{"compound": "TiTa5", "space_group": "P2/m", "method": "DFT-HSE06", "computed band gap [eV]": 0.0}
{"compound": "YAgF4 (yttrium silver fluoride)", "space_group": "P4/mmm, No. 123", "method": "WC", "computed band gap [eV]": 2.6}
{"compound": "Cs2MoOF5", "space_group": "I4mm, No. 107", "system": "biaxial ε∥ = -1.2%, (001) plane", "method": "PBEsol0", "computed band gap [eV]": 4.0}
{"compound": "Lu2O2Se", "space_group": "P-3m1, No. 164", "method": "HISS+SOC", "computed band gap [eV]": 3.3}
{"compound": "ordered Mg0.25Cd0.75S0.5Se0.5", "space_group": "R3m, No. 160", "system": "biaxial ε∥ = -2%, (0001) plane", "method": "mTASK", "computed band gap [eV]": 1.1}
{"compound": "Ba2SnPbO6", "space_group": "C2/m", "method": "TPSS", "computed band gap [eV]": 0.5}
{"compound": "Ca2Ga4SO7", "space_group": "R3m, No. 160", "method": "evGW0@r2SCAN", "computed band gap [eV]": 4.1}
{"compound": "Na2SrGeBr6", "space_group": "R3, No. 146", "system": "using the Na2SrSnBr6 cell parameters", "method": "DFT-r2SCAN", "computed band gap [eV]": 3.9}
{"compound": "Al3NAs2", "space_group": "I-4m2, No. 119", "system": "at 8 GPa", "method": "HSEsol", "computed band gap [eV]": 1.2}
{"compound": "Li2PbSnS2Se2", "space_group": "C2, No. 5", "method": "DFT-r2SCAN", "computed band gap [eV]": 2.2}
{"compound": "Li2CdSiSe4", "space_group": "I-4, No. 82", "system": "-1.6% axial strain in the [100] direction", "method": "DFT-PBEsol", "computed band gap [eV]": 2.4}
{"compound": "Mg4CdZnO6 (magnesium cadmium zinc oxide)", "space_group": "Pm, No. 6", "method": "DFT-HSE06", "computed band gap [eV]": 3.2}
{"compound": "PdCuAsSe", "space_group": "P4/nmm, No. 129", "method": "HISS", "computed band gap [eV]": 0.0}
{"compound": "GeSi3C3Sn", "space_group": "Pm, No. 6", "method": "DFT (LDA)", "computed band gap [eV]": 0.0}
{"compound": "GaAlN2", "space_group": "I-42d", "system": "-1.5% biaxial strain in the (001) plane", "method": "DFT-r2SCAN", "computed band gap [eV]": 3.5}
{"compound": "ordered Sr0.25Ba0.75S", "space_group": "P4/mmm, No. 123", "method": "DD-RSH-CAM", "computed band gap [eV]": 3.8}